NaZnSb (F-43m)
functional: MACE-MPA-0 (machine-learned potential)
B0: 32 GPa

gallium antimonide-I
functional: AFQMC
B0: 75 GPa
measured: bulk modulus 56 GPa (zincblende)

ordered Ga0.2Al0.8As (R3m, #160)
functional: PET-OMAD-S+D3(BJ) (machine-learned potential)
B0: 72 GPa

PtSrSeO6 (P312, #149)
functional: MACE-MPA-0 (machine-learned potential)
B0: 96 GPa

zirconium nickel silicide ZrNi6Si4 (P-6m2, #187)
functional: PET-OMat-S (machine-learned potential)
B0: 183 GPa

indium gallium aluminum phosphide In3GaAl2P6 (P-4m2, #115)
functional: GGA-PBEsol
B0: 76 GPa

La2PdPtIn2Ga4 (C222)
functional: MACE-MPA-0 (machine-learned potential)
B0: 81 GPa

GaAgP2Se6 (C2, #5)
functional: PET-OMat-S+D3(BJ) (machine-learned potential)
B0: 25 GPa